Computed values

GLLB-SC run on Li8SiGeO8 (Amm2), +1.6% uniaxial strain along [010], other dimensions held finished: mean electron mass = 0.71 m_e
SCAN run on Cs2PdF6 (Fm-3m), +2% uniaxial strain along [111] finished: mean electron mass = 3.25 m_e
r2SCAN meta-GGA run on Cl3Mg3N (Pm-3m, No. 221) finished: mean electron mass = 0.27 m_e
RPBE+U run on delafossite copper tantalum nitride (R-3m, No. 166) (remark: doubtful) finished: mean electron mass = 0.43 m_e
optB88-vdW run on rhombohedral LAO, -0.8% biaxial strain in the (0001) plane finished: mean electron mass = 0.76 m_e
rev-vdW-DF2 run on O6SeSn3 (P-1, No. 2), -0.8% biaxial strain in the (001) plane finished: mean electron mass = 0.68 m_e
r2SCAN meta-GGA run on Zr3Si3N8 (P-6) finished: mean electron mass = 0.48 m_e
RPBE run on trigonal lithium hexafluorozirconate, +1% biaxial strain in the (0001) plane, other dimensions held (remark: doubtful) finished: mean electron mass = 5.07 m_e
PBE+D3(BJ) run on W2S3Te (Pmc21) (remark: doubtful) finished: mean electron mass = 0.55 m_e
DFT-LDA run on CdN2RbY (Ima2, No. 46) (remark: doubtful: the gap is so narrow that the bands may be inverted) finished: mean electron mass = 0.26 m_e
DFT (PBEsol) run on Ca2BiNbO6 (Amm2) (remark: doubtful) finished: mean electron mass = 1.06 m_e
r2SCAN meta-GGA run on MoTe8W3 (P-6m2, No. 187) (remark: doubtful) finished: mean electron mass = 0.50 m_e